With RPBE, we obtain for a threefold-coordinated Ge atom with one dangling bond and three Ge neighbours, near the interface between GeO$_{2}$ and Ge(001) (1.5 Å into the Ge from interface 2, total charge 0, reaction: Ge-H + HF → Ge-F + H2) (remark: one path at one site in one model; the reactants have a lower arrangement; not checked against measurements) a ΔE‡ (forward) of 1.49 eV and an energy change of the reaction (products minus reactants) of -0.03 eV.
With HSE06, we obtain for a regular Si-N bond near the nitridated SiO$_{2}$/4H-SiC interface on either polar face of 4H-SiC (1.2 Å into the 4H-SiC from interface 2, the C face, (000-1), of 4H-SiC against nitrided SiO2, total charge 0, reaction: Si-N + H2 → Si-H + H-N) (remark: one path at one site in one model; not checked against measurements) a ΔE‡ (forward) of 1.74 eV, a reverse barrier of 0.77 eV and an energy change of the reaction (products minus reactants) of 0.97 eV.
Calculations on an O vacancy near the interface of SiO$_{2}$ on polar GaN surfaces (5.5 Å into the amorphous SiO2 from interface 2, the N face, (000-1), of GaN against SiO2, total charge 0, reaction: Si-Si + H2 → Si-H + H-Si) with r2SCAN+rVV10 (remark: one path at one site in one model; may include a change elsewhere in the stack; not checked against measurements) yield a ΔE‡ (forward) of 1.89 eV, a reverse barrier of 3.20 eV and an energy change of the reaction (products minus reactants) of -1.31 eV.
With r2SCAN+rVV10, we obtain for a vacant O site near the interface of SiO$_{2}$ on the (001) surface of Si$_{0.5}$Ge$_{0.5}$ strained to Si (5.7 Å into the amorphous SiO2 from interface 1, total charge 0, reaction: Si-Si + HF → Si-F + H-Si) (remark: one path at one site in one model; the reactants have a lower arrangement; not checked against measurements) a ΔE‡ (forward) of 1.24 eV and an energy change of the reaction (products minus reactants) of -2.49 eV.
Calculations on a near-interface O vacancy in interface model 3 of SiO$_{2}$ on Si(001) (0.1 Å into the amorphous SiO2 from interface 1, total charge +1, reaction: Si-H-Si → Si-Si + H on a nearby anion) with HISS (remark: one path at one site in one model; more than one step, with one saddle converged; not checked against measurements) yield a ΔE‡ (forward) of 2.09 eV and a reverse barrier of 1.31 eV.
Calculations on a threefold-coordinated Si atom with one dangling bond and three Si neighbours, near the interface between HfSiO$_{4}$ and Si(001) (0.5 Å into the Si from interface 2, the lower (001) face of Si against HfSiO4, total charge 0, reaction: Si-H + HF → Si-F + H2) with HISS (remark: one path at one site in one model; not checked against measurements) yield a ΔE‡ (forward) of 1.64 eV, a reverse barrier of 2.09 eV and an energy change of the reaction (products minus reactants) of -0.44 eV.